DFT results

Task: estimate the r²SCAN result for LiSnS2 [R-3m].
Answer: volume 19.4 Å³/atom

Task: estimate the PBEsol result for Ag2CoIrTe4 [P2/m].
Answer: volume 25.5 Å³/atom

Task: estimate the PET-OMat-S+D3(BJ) (machine-learned potential) result for Sn2PtS6 [R-3] (remark: doubtful: it relaxed to a cell whose proportions differ from the given one's by over 8%).
Answer: volume 20.9 Å³/atom

Task: estimate the PBEsol result for Mn9SiGe2 [P-3m1].
Answer: volume 11.4 Å³/atom

Task: estimate the r²SCAN result for HgZn3S4 [P3m1].
Answer: volume 21.0 Å³/atom

Q: What does PET-MAD-S 1.6 (machine-learned potential) give for InSn3 [I4/mmm] (remark: doubtful: it relaxed to a cell whose proportions differ from the given one's by over 8%)?
A: The volume is 26.7 Å³/atom.

Q: What does HSE06 give for YScO3 [Pnma]?
A: The volume is 12.2 Å³/atom.

Task: estimate the PBEsol result for Cu4Zn2SiGeS8 [C2].
Answer: volume 17.9 Å³/atom

Q: What does PET-OMAD-S (machine-learned potential) give for TiSnS4 [P2_1/c]?
A: The volume is 18.9 Å³/atom.

Task: estimate the PBEsol result for NbWO4 [I4_1md].
Answer: volume 11.3 Å³/atom

Task: estimate the PET-MAD-S 1.6 (machine-learned potential) result for MgLa3Al2 [P4/mmm].
Answer: volume 29.1 Å³/atom

Q: What does PBEsol give for VWSn [I4/mmm]?
A: The volume is 17.6 Å³/atom.

Task: estimate the PBEsol result for Hf3ZrTa2W2Si4 [Pm].
Answer: volume 16.8 Å³/atom

Task: estimate the PET-OMat-S (machine-learned potential) result for MnCo4Ni8 [C2/m].
Answer: volume 10.9 Å³/atom

Task: estimate the MS0 result for LiZrCu2Au2 [Imm2].
Answer: volume 15.7 Å³/atom

Task: estimate the PBEsol result for Li6P2Te3Se5 [P1].
Answer: volume 24.6 Å³/atom

Task: estimate the PBEsol result for InB2As3 [Imm2] (remark: doubtful: it relaxed to a cell whose proportions differ from the given one's by over 8%).
Answer: volume 17.5 Å³/atom

Task: estimate the r2SCAN+rVV10 result for KY2MnO5 [Immm].
Answer: volume 13.3 Å³/atom

Task: estimate the r²SCAN result for Pt3Cu7 [C2/m].
Answer: volume 12.7 Å³/atom

Q: What does PET-OMat-S (machine-learned potential) give for Nb3Mo2CrC5N [Cm] (remark: not the ground state)?
A: The volume is 10.8 Å³/atom.

Task: estimate the r2SCAN+rVV10 result for ZnInAsTe [R3m].
Answer: volume 28.2 Å³/atom

Task: estimate the PBEsol result for Zn6Cd2SeTe7 [Pmm2].
Answer: volume 28.7 Å³/atom

Q: What does r²SCAN give for ordered Zr0.5Ti0.5Sb [P2_1]?
A: The volume is 21.3 Å³/atom.

Q: What does PBEsol give for Mn3NiP4 [Pm]?
A: The volume is 11.2 Å³/atom.